CaBi5 in Cmmm by r2SCAN+rVV10 -> hyperbolic bandwidth 0.00 eV, interband ε2 averaged over 800–2500 nm 72
Sc2Rh3In in P-3m1 by DFT (r2SCAN) -> hyperbolic bandwidth 0.00 eV, interband ε2 averaged over 800–2500 nm 50
Sc3Rh in No. 62 by DFT (r2SCAN) -> hyperbolic bandwidth 0.00 eV, interband ε2 averaged over 800–2500 nm 32
PtAuSb in C2/m by DFT (r2SCAN) -> hyperbolic bandwidth 0.00 eV, interband ε2 averaged over 800–2500 nm 54
CaSc3Pd4 in No. 166 by DFT (r2SCAN) -> hyperbolic bandwidth 0.00 eV, interband ε2 averaged over 800–2500 nm 25
Zn7Al5 in C2/m by DFT (r2SCAN) -> hyperbolic bandwidth 0.00 eV, interband ε2 averaged over 800–2500 nm 102
Ni5Cu2Ga2 in No. 12 by DFT (r2SCAN) -> hyperbolic bandwidth 0.00 eV, interband ε2 averaged over 800–2500 nm 47
Sc2MgGa9 in P4/mmm by DFT (r2SCAN) -> hyperbolic bandwidth 0.00 eV, interband ε2 averaged over 800–2500 nm 59
CaPd2Au in No. 166 by DFT (r2SCAN) -> hyperbolic bandwidth 0.00 eV, interband ε2 averaged over 800–2500 nm 34
Zr2AgZn in P4/mmm by DFT (r2SCAN) -> hyperbolic bandwidth 0.00 eV, interband ε2 averaged over 800–2500 nm 33
Fe2NiIr in No. 65 by DFT (r2SCAN) -> hyperbolic bandwidth 0.00 eV, interband ε2 averaged over 800–2500 nm 53
HfCuAu2 in No. 59 by DFT (r2SCAN) -> hyperbolic bandwidth 0.00 eV, interband ε2 averaged over 800–2500 nm 30
Ca2Ni3PtSn4 in No. 115 by DFT (r2SCAN) -> hyperbolic bandwidth 0.00 eV, interband ε2 averaged over 800–2500 nm 38
MgAg6Sb in P4/mmm by DFT (r2SCAN) -> hyperbolic bandwidth 0.00 eV, interband ε2 averaged over 800–2500 nm 40
Sr4Zn2Ga in No. 166 by DFT (r2SCAN) -> hyperbolic bandwidth 0.00 eV, interband ε2 averaged over 800–2500 nm 39
La3Y2Mg in No. 123 by DFT (r2SCAN) -> hyperbolic bandwidth 0.00 eV, interband ε2 averaged over 800–2500 nm 40
ScZrCu10 in No. 47 by DFT (r2SCAN) -> hyperbolic bandwidth 0.00 eV, interband ε2 averaged over 800–2500 nm 49
Ti2RuAl3 in No. 194 by DFT (r2SCAN) -> hyperbolic bandwidth 0.00 eV, interband ε2 averaged over 800–2500 nm 41
V3C2 in R-3c by DFT (r2SCAN) -> hyperbolic bandwidth 0.00 eV, interband ε2 averaged over 800–2500 nm 44
La2Au4Zn3Ga in No. 115 by DFT (r2SCAN) -> hyperbolic bandwidth 0.00 eV, interband ε2 averaged over 800–2500 nm 50
LaPd8Al4 in No. 139 by DFT (r2SCAN) -> hyperbolic bandwidth 0.00 eV, interband ε2 averaged over 800–2500 nm 40
LiYPt2Ge2 in No. 164 by DFT (r2SCAN) -> hyperbolic bandwidth 0.00 eV, interband ε2 averaged over 800–2500 nm 21
YAg2Zn3 in No. 191 by DFT (r2SCAN) -> hyperbolic bandwidth 0.00 eV, interband ε2 averaged over 800–2500 nm 38
RhZn6 in No. 65 by DFT (r2SCAN) -> hyperbolic bandwidth 0.00 eV, interband ε2 averaged over 800–2500 nm 35